Simulation summary

## Pb₂OSe (P4/nmm)
SevenNet-0 (machine-learned potential) results
remark: without LO-TO splitting
highest-frequency Γ mode without LO–TO splitting: 357 1/cm

## NbNi₂Fe (P4/mmm)
rVV10 results
remark: doubtful: the cell is unstable against strain in DFT
C11: 185.4 GPa
C12: 225.7 GPa
C13: 127.8 GPa
C33: 313.4 GPa
C44: 62.71 GPa